DFT results

Na2Zn2W2O9 [P-3c1]; HSE; net moment: 0.00 μB per atom
BaY2PtO5 [P4/mbm]; r²SCAN; net moment: 0.00 μB per atom